Computed values

| Formula | Symmetry | System | Theory | Crystal density [g/cm³] | Mean NN distance [Å] | Cell parameter a [Å] | Lattice constant b [Å] | c [Å] |
|---|---|---|---|---|---|---|---|---|
| Hg4S2SeTe | P1, No. 1 | P1 ordering, 50% unlike pairs | GGA-PBEsol | 7.812 | 2.593 | 7.494 | 8.622 | 8.640 |